First-principles data

Calculations on SrFeZn2H8 (strontium iron zinc hydride) (space group No. 164) with r²SCAN yield a magnetic moment of 0.00 μB/atom.
Calculations on UNiC2 (space group P4/nmm) with r²SCAN yield a volume of 11.2 Å³/atom.
Calculations on magnesium azide (space group No. 227) with r²SCAN yield a volume of 55.7 Å³/atom.
With r2SCAN+U, we obtain for FeSbOF6 (space group No. 5) a volume of 14.9 Å³/atom.
With r²SCAN, we obtain for the Pd-Tl-Pb compound PdTl5Pb2 (space group No. 87) an energy above competing phases of 28 meV/atom and a states at Fermi level of 0.49 per eV per atom.
With PBE, we obtain for Ho2ReIrB4 (holmium rhenium iridium boride) (space group No. 31) a volume of 12.5 Å³/atom.
With r2SCAN+rVV10, we obtain for LaBiOSe2 (space group No. 164) a formation energy of -1.92 eV/atom.
Calculations on CaBiF7 (calcium bismuth fluoride) (space group No. 59) with r²SCAN yield an energy to give off F2 of 1.61 eV per molecule and a mass that the first step gives off as F2 of 9.9 %.